At the r2SCAN level, an O atom (bonded to 1 In, 2 Ga and 1 Zn; to 1 In, 1 Ga and 2 Zn without the defect; 2.65 Å from the defect) at an O vacancy holding one H (charge -1; as H on metal; the missing O was bonded to 2 In and 1 Zn; nearest metals In at 1.5 Å, In at 1.8 Å, Zn at 2.1 Å, Ga at 3.3 Å and Zn at 3.5 Å) in amorphous InGaZnO4 of low density (5.24 g/cm³) (remark: such values missed their lab check; a learned potential made the glass; it may ionize in a larger cell; metals trap two of the electrons, and in HSE06 such forms are almost never as stable as charge +1) shows a ¹⁷O quadrupolar coupling constant C_Q of -2.71 MHz and a quadrupole asymmetry parameter η of 0.43.
According to r2SCAN, an O atom (bonded to 3 In; 2.61 Å from the defect) at an O vacancy (charge +2; the missing O was bonded to 2 In and 1 Ga; nearest metals In at 2.3 Å, In at 2.4 Å, Ga at 3.3 Å, In at 3.4 Å and In at 3.6 Å) in amorphous indium gallium oxide with an atomic In:Ga ratio of 1:1 (remark: such values missed their lab check; a learned potential made the glass) has a ¹⁷O quadrupolar coupling constant C_Q of 4.95 MHz and a quadrupole asymmetry parameter η of 0.56.
According to r²SCAN with semicore states, an O atom (bonded to 2 In and 2 Ga at 1.82 to 2.59 Å) in a-InGaZnO (In:Ga:Zn = 2:3:1) (quenched structure 8, no defects) (remark: such values missed their lab check; a learned potential made the glass) has a ¹⁷O quadrupolar coupling constant C_Q of -4.17 MHz.
At the LAK on r²SCAN geometries level, an O atom (bonded to 3 Ga at 1.84 to 2.25 Å) in amorphous In-Ga oxide (In:Ga = 1:5) (defect-free, quenched sample 6) (remark: such values missed their lab check; a learned potential made the glass) shows a ¹⁷O quadrupolar coupling constant C_Q of 5.11 MHz.
At the HSE06 on r²SCAN geometries level, an O atom (bonded to 3 In and 1 Ga; 2.74 Å from the defect) at an O vacancy (charge 0; the missing O was bonded to 2 In and 2 Ga; nearest metals Ga at 1.5 Å, In at 1.8 Å, In at 2.2 Å, Ga at 2.5 Å and Ga at 3.7 Å) in amorphous indium gallium oxide with an atomic In:Ga ratio of 1:2 (remark: such values missed their lab check; a learned potential made the glass) shows a ¹⁷O quadrupolar coupling constant C_Q of 4.21 MHz.
At the LAK on r²SCAN geometries level, an O atom (bonded to 3 Ga; 3.15 Å from the defect) at an O vacancy holding one H (charge +1; as H on metal; the missing O was bonded to 3 Ga; nearest metals Ga at 1.9 Å, Ga at 2.2 Å, Ga at 2.2 Å, Ga at 3.2 Å and Ga at 3.4 Å) in amorphous-phase Ga₂O₃ (remark: such values missed their lab check; a learned potential made the glass) shows a ¹⁷O quadrupolar coupling constant C_Q of 5.61 MHz.
According to r2SCAN, an O atom (bonded to 3 In and 1 Zn; 3.38 Å from the defect) at an O vacancy (charge +2; the missing O was bonded to 3 In; nearest metals In at 2.0 Å, In at 2.0 Å, In at 2.2 Å, In at 3.4 Å and In at 3.4 Å) in amorphous indium zinc oxide with an atomic In:Zn ratio of 2:1 (remark: such values missed their lab check; a learned potential made the glass) has a ¹⁷O quadrupolar coupling constant C_Q of 4.82 MHz and a quadrupole asymmetry parameter η of 0.40.
According to r2SCAN, an O atom (bonded to 4 In; 3.99 Å from the defect) at an O vacancy holding one H (charge -1; as H on metal; the missing O was bonded to 3 In; nearest metals In at 1.9 Å, In at 2.0 Å, In at 3.4 Å, In at 3.5 Å and Zn at 3.5 Å) in amorphous indium zinc oxide with an atomic In:Zn ratio of 5:1 (remark: such values missed their lab check; a learned potential made the glass; it may ionize in a larger cell; metals trap two of the electrons, and in HSE06 such forms are almost never as stable as charge +1) has a ¹⁷O quadrupolar coupling constant C_Q of 0.83 MHz and a quadrupole asymmetry parameter η of 0.84.
According to LAK on r²SCAN geometries, an O atom (bonded to 2 Ga and 1 Zn; 2.93 Å from the defect) at an O vacancy (charge 0; the missing O was bonded to 2 Ga and 1 Zn; nearest metals Ga at 1.2 Å, Ga at 1.7 Å, Zn at 2.7 Å, Ga at 3.1 Å and Zn at 3.3 Å) in amorphous gallium zinc oxide with an atomic Ga:Zn ratio of 1:1 (remark: such values missed their lab check; a learned potential made the glass; the sign means little, as η is near 1) has a ¹⁷O quadrupolar coupling constant C_Q of -4.31 MHz.
At the LAK on r²SCAN geometries level, an O atom (bonded to 1 In, 1 Ga and 1 Zn; to 1 In, 1 Ga and 2 Zn without the defect; 1.94 Å from the defect) at an O vacancy holding one H (charge +1; as H on metal; the missing O was bonded to 2 In and 2 Zn; nearest metals Zn at 2.0 Å, In at 2.1 Å, In at 2.1 Å, Ga at 3.7 Å and Ga at 3.7 Å) in a-InGaZnO (In:Ga:Zn = 5:1:6) (remark: such values missed their lab check; a learned potential made the glass; includes a lasting rearrangement of the glass) shows a ¹⁷O quadrupolar coupling constant C_Q of 3.05 MHz.
According to HSE06 on r²SCAN geometries, an O atom (bonded to 2 Ga and 1 Zn; 2.76 Å from the defect) at an O vacancy with one H 2.2 Å away (charge -1; as H on metal; the missing O was bonded to 2 Ga and 1 Zn; the metals nearest to the vacant site are Ga at 1.2 Å, Zn at 1.9 Å, Ga at 2.4 Å, Ga at 2.7 Å and Zn at 3.1 Å) in amorphous Ga-Zn oxide (Ga:Zn = 2:1) (remark: such values missed their lab check; a learned potential made the glass; metals trap two of the electrons) has a ¹⁷O quadrupolar coupling constant C_Q of 5.81 MHz.
At the LAK on r²SCAN geometries level, an O atom (bonded to 1 Ga and 3 Zn; 3.22 Å from the defect) at an O vacancy with one H 2.1 Å away (charge +1; as H on metal; the missing O was bonded to 3 Ga; the metals nearest to the vacant site are Ga at 1.9 Å, Ga at 2.2 Å, Ga at 2.4 Å, Zn at 2.6 Å and Zn at 2.7 Å) in amorphous gallium zinc oxide with an atomic Ga:Zn ratio of 1:2 (remark: such values missed their lab check; a learned potential made the glass) shows a ¹⁷O quadrupolar coupling constant C_Q of 3.37 MHz.
According to LAK on r²SCAN geometries, an O atom (bonded to 2 In and 1 Ga; to 3 In and 1 Ga without the defect; 2.88 Å from the defect) at an O vacancy holding two H (charge 0; as two H on metals; the missing O was bonded to 2 In and 1 Ga; nearest metals Ga at 1.9 Å, In at 2.0 Å, In at 2.1 Å, In at 3.4 Å and In at 3.8 Å) in amorphous indium gallium oxide with an atomic In:Ga ratio of 2:1 (remark: such values missed their lab check; a learned potential made the glass; the structure isn't a minimum in HSE06; includes a lasting rearrangement of the glass) has a ¹⁷O quadrupolar coupling constant C_Q of 4.50 MHz.
According to LAK on r²SCAN geometries, an O atom (bonded to 1 In, 1 Ga and 2 Zn; 3.90 Å from the defect) at interstitial H (charge +1; as a hydroxyl; nearest metals Ga at 2.4 Å, Ga at 2.4 Å, Zn at 2.4 Å, Ga at 2.8 Å and Zn at 3.1 Å) in a-InGaZnO (In:Ga:Zn = 1:4:1) (remark: such values missed their lab check; a learned potential made the glass) has a ¹⁷O quadrupolar coupling constant C_Q of 1.79 MHz.
At the HSE06 on r²SCAN geometries level, an O atom (bonded to 2 In and 1 Ga; 3.85 Å from the defect) at an O vacancy (charge 0; the missing O was bonded to 4 In; nearest metals In at 1.8 Å, In at 2.0 Å, In at 2.4 Å, In at 2.7 Å and In at 3.9 Å) in a-InGaZnO (In:Ga:Zn = 10:1:1) (remark: such values missed their lab check; a learned potential made the glass) shows a ¹⁷O quadrupolar coupling constant C_Q of 5.80 MHz.
According to r2SCAN, an O atom (bonded to 3 Ga; 2.62 Å from the defect) at an O vacancy holding one H (charge -1; as H on metal; the missing O was bonded to 1 In, 1 Ga and 1 Zn; nearest metals Ga at 1.6 Å, Zn at 1.7 Å, In at 2.5 Å, Zn at 3.2 Å and Ga at 3.2 Å) in amorphous In-Ga-Zn oxide (In:Ga:Zn = 1:2:1) (remark: such values missed their lab check; a learned potential made the glass; metals trap two of the electrons, and in HSE06 such forms are almost never as stable as charge +1) has a ¹⁷O quadrupolar coupling constant C_Q of 4.95 MHz and a quadrupole asymmetry parameter η of 0.65.
At the r²SCAN with semicore states level, an O atom (bonded to 1 Ga and 3 Zn at 1.88 to 2.12 Å) in amorphous gallium zinc oxide with an atomic Ga:Zn ratio of 1:5 (quenched structure 3, no defects) (remark: such values missed their lab check; a learned potential made the glass; the sign means little, as η is near 1) shows a ¹⁷O quadrupolar coupling constant C_Q of 2.52 MHz.
At the LAK on r²SCAN geometries level, an O atom (bonded to 1 In and 3 Zn; 2.93 Å from the defect) at an O vacancy with one H 2.6 Å away (charge -1; as H on metal; the missing O was bonded to 3 In and 1 Zn; the metals nearest to the vacant site are In at 1.8 Å, Zn at 2.3 Å, In at 2.3 Å, In at 2.6 Å and Zn at 2.8 Å) in a-InGaZnO (In:Ga:Zn = 2:1:3) (remark: such values missed their lab check; a learned potential made the glass; it may ionize in a larger cell; metals trap two of the electrons, and in HSE06 such forms are almost never as stable as charge +1; the sign means little, as η is near 1) shows a ¹⁷O quadrupolar coupling constant C_Q of 2.13 MHz.
At the LAK on r²SCAN geometries level, an O atom (bonded to 2 Ga and 1 Zn; 3.32 Å from the defect) at interstitial H (charge +1; as a hydroxyl; nearest metals Ga at 2.4 Å, Ga at 2.6 Å, Ga at 2.6 Å, In at 2.6 Å and In at 2.9 Å) in a-InGaZnO (In:Ga:Zn = 3:2:1) (remark: such values missed their lab check; a learned potential made the glass; the sign means little, as η is near 1) shows a ¹⁷O quadrupolar coupling constant C_Q of -4.54 MHz.
According to LAK on r²SCAN geometries, an O atom (bonded to 1 Ga and 3 Zn; 3.33 Å from the defect) at an O vacancy (charge 0; the missing O was bonded to 2 Ga and 1 Zn; nearest metals Ga at 1.5 Å, Ga at 1.7 Å, Zn at 2.0 Å, Zn at 3.5 Å and Ga at 3.6 Å) in amorphous In-Ga-Zn oxide (In:Ga:Zn = 1:1:2) (remark: such values missed their lab check; a learned potential made the glass) has a ¹⁷O quadrupolar coupling constant C_Q of -2.69 MHz.
At the HSE06 on r²SCAN geometries level, an O atom (bonded to 1 In and 2 Ga; 3.54 Å from the defect) at interstitial H (charge -1; as a hydroxyl; nearest metals Ga at 2.3 Å, Zn at 2.4 Å, Zn at 2.7 Å, In at 2.8 Å and Ga at 2.8 Å) in a-InGaZnO (In:Ga:Zn = 1:3:2) (remark: such values missed their lab check; a learned potential made the glass; metals trap two of the electrons, and in HSE06 such forms are almost never as stable as charge +1; includes a lasting rearrangement of the glass) shows a ¹⁷O quadrupolar coupling constant C_Q of 4.60 MHz.
At the HSE06 on r²SCAN geometries level, an O atom (bonded to 1 Ga and 2 Zn; 2.46 Å from the defect) at an O vacancy holding one H (charge -1; as H on metal; the missing O was bonded to 1 In, 1 Ga and 2 Zn; nearest metals Zn at 1.5 Å, Ga at 1.7 Å, Zn at 2.0 Å, In at 2.6 Å and Ga at 3.5 Å) in a-InGaZnO (In:Ga:Zn = 1:3:6) (remark: such values missed their lab check; a learned potential made the glass; metals trap two of the electrons, and in HSE06 such forms are almost never as stable as charge +1) shows a ¹⁷O quadrupolar coupling constant C_Q of 6.26 MHz.